Calculated properties

Calculations on the (11-20) surface of α-GeTe (space group R3m) (4.2 Å film) with LAK yield an electron affinity of 4.03 eV. Measurements on GeTe (R3m) find an electron affinity of 4.2 eV (2e+20 carriers per cm³, from Al-Al2O3-GeTe junction, tunnelling).

Calculations on a sheet of rhombohedral ordered GaTe0.5S0.5 (space group R3m, rhombohedral) (number of layers: 2) with r²SCAN+D3(BJ) (remark: doubtful) yield an electron affinity of 4.87 eV.

With GGA-PBEsol, we obtain for the (11-20) surface of AlBNAs (space group R3m) (6.5 Å film) an electron affinity of 3.87 eV.

Calculations on the (010) surface of GeSi2N4 (space group P21/m) (7.4 Å film) with HSE06@PBE yield an electron affinity of 4.49 eV.

Calculations on a (11-20) film of ordered Hg0.4Zn0.6S (≈8-Å-thick layer with the outermost S substituted by Se, indices in the ordered crystal's lattice basis) with PBE0@PBE yield an electron affinity of 3.70 eV.

Calculations on a sheet of monoclinic titanium tin sulfide (TiSn2S6) (space group C2/m, monoclinic) (number of layers: 2) with LDA yield an electron affinity of 6.11 eV.

Calculations on a neutral selenium-on-sulfur antisite defect (Se_S) (6-fold site) in a sheet of ordered Sc2S1.5Se1.5 (20-atom simulation cell) with WC yield an electron affinity of 4.95 eV.

Calculations on a sheet of GeI2 with GGA-PBE yield an electron affinity of 3.87 eV.

With PBE0@PBE, we obtain for the zinc-blende cadmium monosulfide (110) surface (film thickness 6.3 Å) an electron affinity of 3.60 eV. In experiments on CdS (P63mc), the electron affinity is 4.5 eV.

With HSE06@PBE, we obtain for the (001) surface of rock-salt PbSe (space group Fm-3m) (15.3 Å film) an electron affinity of 3.67 eV. When PbSe (Fm-3m) is measured, the electron affinity is 4.2 eV.

With MS2, we obtain for a sheet of SnSSe (space group P63mc) (1 layer) (remark: doubtful) an electron affinity of 5.27 eV.

Calculations on the (11-20) surface of InGaAs2 (space group P3m1) (6.2 Å film) with GGA-PBEsol yield an electron affinity of 4.40 eV.

With GGA-PBE, we obtain for the (10-10) surface of CsRbCl2 (space group P-3m1) (4.0 Å film) an electron affinity of 1.53 eV.

With GGA-PBE, we obtain for the (110) surface plane of tetragonal NaC (disodium acetylide) (space group I4_1/acd, tetragonal) (film thickness 9.5 Å) an electron affinity of 1.54 eV.

With HSE, we obtain for a sheet of Sb2Te3 (space group R-3m) (1 layer) an electron affinity of 4.06 eV.

With HSE, we obtain for a sheet of BiSbTe2Se an electron affinity of 4.58 eV.